Calculated properties

Calculations on Ge5Pb2Si3 in R3m with PET-MAD-S 1.6 (machine-learned potential) yield a lowest zone-centre optic mode frequency (negative when imaginary) of 22.77 1/cm. With non-SCC DFTB (tight binding), we obtain for beta-Si3N4 in P63/m (+2.25% uniaxial strain along [0001], other dimensions held) a lowest zone-centre optic mode frequency (negative when imaginary) of 138.2 1/cm.